substrate-free 1L 2H-MoS2 with one Sb adatom by r2SCAN+rVV10 (remark: not checked against measurements) -> formation energy when neutral (from solid Sb) 2.51 eV
substrate-free 1L 2H-WS2 with one Bi adatom by rev-vdW-DF2 (remark: not checked against measurements) -> formation energy when neutral (from solid Bi) 2.45 eV
substitutional C on one Se site with an adjacent Se vacancy on the opposite side of free-standing monolayer 2H-WSe2 by HSE (remark: a lower bound, as the guest's own compounds aren't counted; not checked against measurements) -> formation energy when neutral (W-rich, with C from graphite) 2.97 eV, formation energy when neutral (Se-rich, with C from graphite) 4.91 eV